First-principles data

## Cs2TcBr6(110) surface (Fm-3m, cubic), 11.1 Å thick
r²SCAN results
mean density of states in a window of roughly ±0.2 eV centred on EF: 1.625 states/eV per atom

## W2Mo(010) surface (Cmcm, orthorhombic), 13.3 Å thick
r2SCAN+rVV10 results
mean density of states in a window of roughly ±0.2 eV centred on EF: 0.613 states/eV per atom

## SmScGe(100) surface (I4/mmm, tetragonal), 8.6 Å thick
GGA-PBEsol results
mean density of states in a window of roughly ±0.2 eV centred on EF: 3.677 states/eV per atom
spin polarization near EF: 89.92 %
largest on-site spin moment: 5.728 μ_B

## PtSn4-type IrSn4(010) surface, 23.0 Å thick
HSE06 results
remark: doubtful
mean density of states in a window of roughly ±0.2 eV centred on EF: 0.282 states/eV per atom

## GeSiCSn(100) surface (Pmm2, orthorhombic), 12.6 Å thick
r2SCAN+SOC results
mean density of states in a window of roughly ±0.2 eV centred on EF: 0.130 states/eV per atom

## Zr3C2N(10-10) surface (P-3m1, trigonal), 11.4 Å thick
HSE06 results
mean density of states in a window of roughly ±0.2 eV centred on EF: 0.269 states/eV per atom

## LaIr2Ga2(100) surface (P4/nmm, tetragonal), 6.4 Å thick
GGA-PBEsol results
mean density of states in a window of roughly ±0.2 eV centred on EF: 0.554 states/eV per atom

## Fe3Si4 (C2/m), (010) surface, 7.2 Å film
r²SCAN results
mean density of states in a window of roughly ±0.2 eV centred on EF: 0.578 states/eV per atom
spin polarization near EF: -26.00 %
largest on-site spin moment: 2.529 μ_B

## CoSn4(001) surface (I4_1/acd, tetragonal), 11.5 Å thick
GGA-PBEsol results
remark: doubtful
mean density of states in a window of roughly ±0.2 eV centred on EF: 0.580 states/eV per atom

## Cr8Co(110) surface (I4/mmm, tetragonal), 11.9 Å thick
r²SCAN results
remark: doubtful
mean density of states in a window of roughly ±0.2 eV centred on EF: 0.844 states/eV per atom
spin polarization near EF: 24.06 %
largest on-site spin moment: 2.638 μ_B

## ZrTiAg(100) surface (I4mm, tetragonal), 9.3 Å thick
r²SCAN results
mean density of states in a window of roughly ±0.2 eV centred on EF: 1.060 states/eV per atom

## Ru3Co3Ni2Al4(100) surface (P2/m, monoclinic), 12.1 Å thick
HISS results
mean density of states in a window of roughly ±0.2 eV centred on EF: 0.210 states/eV per atom
spin polarization near EF: 8.51 %
largest on-site spin moment: 1.803 μ_B

## TaPtCuZn (F-43m), (110) surface, 4.3 Å film
AM05 results
mean density of states in a window of roughly ±0.2 eV centred on EF: 0.775 states/eV per atom

## LaY2Ni4Zn2(010) surface (C2/m, monoclinic), 4.1 Å thick
vdW-DF3-opt1 results
remark: doubtful
mean density of states in a window of roughly ±0.2 eV centred on EF: 0.709 states/eV per atom

## CaZn2AlSi, (100)-oriented slab, thickness ≈ 12 Å, indexed as {100} in the underlying tetragonal cell, Li substituted for the outermost Ca
r²SCAN results
mean density of states in a window of roughly ±0.2 eV centred on EF: 0.231 states/eV per atom

## ScAg2Zn(001) surface (Cmcm, orthorhombic), 9.2 Å thick
SG4 results
mean density of states in a window of roughly ±0.2 eV centred on EF: 0.762 states/eV per atom

## Hf6CoPd2(010) surface (Amm2, orthorhombic), 13.7 Å thick
r²SCAN results
mean density of states in a window of roughly ±0.2 eV centred on EF: 0.902 states/eV per atom

## Y3C2, (11-20)-oriented slab, around 7 Å in thickness
rev-vdW-DF2 results
mean density of states in a window of roughly ±0.2 eV centred on EF: 0.412 states/eV per atom

## NbWMn4 (P-3m1), (10-10) surface, 4.1 Å film
r²SCAN results
remark: doubtful
mean density of states in a window of roughly ±0.2 eV centred on EF: 0.917 states/eV per atom
spin polarization near EF: -4.85 %
largest on-site spin moment: 3.720 μ_B

## Ca3Pt2In3 (P-62m, hexagonal)
r²SCAN results
mean density of states in a window of roughly ±0.2 eV centred on EF: 0.534 states/eV per atom

## Mg3Ag3Zn2 (Immm), (100) surface, 8.3 Å film
HSEsol results
remark: doubtful
mean density of states in a window of roughly ±0.2 eV centred on EF: 0.189 states/eV per atom

## PdAg5 (Cmmm), (100) surface, 8.1 Å film
HSE12 results
mean density of states in a window of roughly ±0.2 eV centred on EF: 0.189 states/eV per atom

## Au3Cu2 (Immm, orthorhombic)
TM results
mean density of states in a window of roughly ±0.2 eV centred on EF: 0.283 states/eV per atom

## ThOsSi3 (I4mm), (100) surface, 10.5 Å film
HSE06 results
mean density of states in a window of roughly ±0.2 eV centred on EF: 0.289 states/eV per atom

## ZrTaCSn(11-20) surface (P-3m1, trigonal), 8.2 Å thick
GGA-PBEsol results
mean density of states in a window of roughly ±0.2 eV centred on EF: 0.504 states/eV per atom

## Ti5In4Al (P4/mmm), (101) surface, 8.7 Å film
r2SCAN+rVV10 results
mean density of states in a window of roughly ±0.2 eV centred on EF: 0.904 states/eV per atom

## Pu2Ni2In (P4/mbm, tetragonal)
GGA-PBEsol results
remark: not the ground state
mean density of states in a window of roughly ±0.2 eV centred on EF: 3.254 states/eV per atom
spin polarization near EF: 82.50 %
largest on-site spin moment: 4.642 μ_B

## HfNb3CN2(010) surface (Imm2, orthorhombic), 11.1 Å thick
r²SCAN results
mean density of states in a window of roughly ±0.2 eV centred on EF: 0.434 states/eV per atom

## ScAg8Zn2, (110) film, about 8 Å thick (on the ordered crystal's own axes), with Cu for the outermost Ag
rev-vdW-DF2 results
mean density of states in a window of roughly ±0.2 eV centred on EF: 0.449 states/eV per atom

## Ti3C2N (Immm, orthorhombic)
r2SCAN-L results
mean density of states in a window of roughly ±0.2 eV centred on EF: 0.267 states/eV per atom

## Sc3SiSe2 (C2/c), (010) surface, 17.2 Å film
TM results
mean density of states in a window of roughly ±0.2 eV centred on EF: 0.414 states/eV per atom

## Ir3Co4Pt (P4mm), (110) surface, 3.7 Å film
r²SCAN results
remark: doubtful
mean density of states in a window of roughly ±0.2 eV centred on EF: 0.902 states/eV per atom